Computed values

InP, ε_[110] = -1%, uniaxial by GFN1-xTB (tight binding) -> lowest optical phonon at the zone centre (negative if imaginary) 333.6 cm⁻¹
cubic In$_4$AsN$_3$ (P$\bar{4}$3m), under uniaxial strain of +2.25% in the [111] direction, other dimensions fixed by PET-MAD-S 1.6 (machine-learned potential) -> lowest optical phonon at the zone centre (negative if imaginary) 90.80 cm⁻¹
orthorhombic Pb$_3$SnTi$_2$O$_9$ (Cmmm) by SevenNet-0+D3(BJ) (machine-learned potential) -> lowest optical phonon at the zone centre (negative if imaginary) -176.6 cm⁻¹
ReSSe, nanosheet, cell parameters taken from WSSe by PBEsol -> lowest optical phonon at the zone centre (negative if imaginary) 155.5 cm⁻¹
tetragonal RuCoAl$_2$ (P4/mmm) by PBEsol -> lowest optical phonon at the zone centre (negative if imaginary) 183.5 cm⁻¹
tetragonal Ca$_2$YCP (P4/mmm) by PET-OMAD-S (machine-learned potential) -> lowest optical phonon at the zone centre (negative if imaginary) -59.20 cm⁻¹
LiTaO3 (R-3c), -2.25% uniaxial strain along [1-100] by SevenNet-l3i5 (machine-learned potential) -> lowest optical phonon at the zone centre (negative if imaginary) -160.1 cm⁻¹
RuCo2NiSi8 (P4/mmm) by MACE-MPA-0 (machine-learned potential) -> lowest optical phonon at the zone centre (negative if imaginary) 102.2 cm⁻¹
rhombohedral CuCrS$_2$ (R3m), ε$_{biax}$ = +3% in the (0001) plane, all other strains zero by r2SCAN -> lowest optical phonon at the zone centre (negative if imaginary) 65.99 cm⁻¹
Ba2SrZr3O9 (Pmm2) by rigid-ion Morse (force field) (remark: doubtful) -> lowest optical phonon at the zone centre (negative if imaginary) 69.76 cm⁻¹
tetragonal Sb (I4$_1$/amd) by PBEsol -> lowest optical phonon at the zone centre (negative if imaginary) 59.54 cm⁻¹
rhombohedral ordered Hg$_{0.5}$Zn$_{0.5}$Se$_{0.5}$Te$_{0.5}$ (R3m), ε_[0001] = -1%, uniaxial by PBE -> lowest optical phonon at the zone centre (negative if imaginary) 30.24 cm⁻¹
trigonal TaNbC (P$\bar{3}$m1), biaxially strained by +0.75% in the (11$\bar{2}$0) plane by PET-OMat-S (machine-learned potential) -> lowest optical phonon at the zone centre (negative if imaginary) 54.42 cm⁻¹
tetragonal CoAgZn$_2$ (P4/mmm), ε$_{biax}$ = +1% in the (001) plane, all other strains zero by PET-MAD-S 1.6 (machine-learned potential) -> lowest optical phonon at the zone centre (negative if imaginary) 87.93 cm⁻¹
trigonal ordered GaP$_{0.5}$As$_{0.5}$ (P3m1) by MACE-MPA-0 (machine-learned potential) -> lowest optical phonon at the zone centre (negative if imaginary) 80.61 cm⁻¹
cubic ordered Cd$_{0.75}$Zn$_{0.25}$Se (P$\bar{4}$3m), cell parameters taken from Cd$_3$ZnS$_4$ by Stillinger-Weber (force field) -> lowest optical phonon at the zone centre (negative if imaginary) 102.7 cm⁻¹
monoclinic Sb$_3$Se$_4$Br (C2/m) by SevenNet-l3i5 (machine-learned potential) -> lowest optical phonon at the zone centre (negative if imaginary) 22.12 cm⁻¹
hexagonal-diamond Ge, ε_[11$\bar{2}$0] = +0.5%, uniaxial by PET-MAD-S 1.6 (machine-learned potential) -> lowest optical phonon at the zone centre (negative if imaginary) 60.27 cm⁻¹
orthorhombic ordered Sn$_{0.5}$Si$_{0.5}$O$_2$ (Cmmm), ε$_{biax}$ = -1.5% in the (001) plane, all other strains zero by PBEsol -> lowest optical phonon at the zone centre (negative if imaginary) 111.2 cm⁻¹
trigonal ordered Ge$_{0.625}$Si$_{0.375}$ (P3m1), biaxially strained by +0.5% in the (0001) plane by PET-MAD-S 1.6 (machine-learned potential) -> lowest optical phonon at the zone centre (negative if imaginary) 58.35 cm⁻¹
monoclinic Hf$_2$TiGeO$_8$ (P2/m) by PBEsol -> lowest optical phonon at the zone centre (negative if imaginary) -144.8 cm⁻¹, mean electronic relative permittivity 5.426, long-wavelength refractive index (mean over directions) 2.329
rhombohedral Ir$_2$CoPdSi$_8$ (R$\bar{3}$m) by MACE-MPA-0 (machine-learned potential) -> lowest optical phonon at the zone centre (negative if imaginary) 41.84 cm⁻¹
CsCl-type AlRu, ε_[111] = -3%, uniaxial by PBE -> lowest optical phonon at the zone centre (negative if imaginary) 299.9 cm⁻¹
hexagonal AgMgBO$_3$ (P6$_3$/mmc) by PBEsol -> lowest optical phonon at the zone centre (negative if imaginary) -238.2 cm⁻¹, mean electronic relative permittivity 4.085, long-wavelength refractive index (mean over directions) 2.021
tetragonal CsNaSe (P4/nmm) by PBE -> lowest optical phonon at the zone centre (negative if imaginary) 47.94 cm⁻¹, mean electronic relative permittivity 4.100, long-wavelength refractive index (mean over directions) 2.025, birefringence (extraordinary less ordinary index) -0.016
Sc2InAl2N5 (R-3m) by PET-OMat-S+D3(BJ) (machine-learned potential) -> lowest optical phonon at the zone centre (negative if imaginary) 100.9 cm⁻¹
orthorhombic HfSnSi$_2$O$_8$ (Immm) by PBE -> lowest optical phonon at the zone centre (negative if imaginary) 66.69 cm⁻¹
hexagonal RhPb (P6$_3$/mmc), cell parameters taken from RhSn by PET-OMat-S (machine-learned potential) -> lowest optical phonon at the zone centre (negative if imaginary) 117.7 cm⁻¹
rhombohedral Li$_2$HfWS$_6$ (R3) by PET-MAD-S 1.6 (machine-learned potential) -> lowest optical phonon at the zone centre (negative if imaginary) 70.65 cm⁻¹
orthorhombic ordered Ge$_{0.25}$Si$_{0.75}$ (Pmn2$_1$), biaxially strained by -1.5% in the (010) plane by Tersoff (force field) -> lowest optical phonon at the zone centre (negative if imaginary) 134.5 cm⁻¹
BN (F-43m), -2% biaxial strain in the (001) plane by GFN1-xTB (tight binding) -> lowest optical phonon at the zone centre (negative if imaginary) 1032 cm⁻¹
tetragonal Ti$_2$W$_2$CN (I$\bar{4}$m2) by PET-OMat-S (machine-learned potential) -> lowest optical phonon at the zone centre (negative if imaginary) 79.43 cm⁻¹